First-principles data

tetragonal YAg$_{2}$Si$_{2}$ [I4/mmm, No. 139] by r2SCAN => lowest optical phonon at the zone centre (negative if imaginary) 89.64 cm⁻¹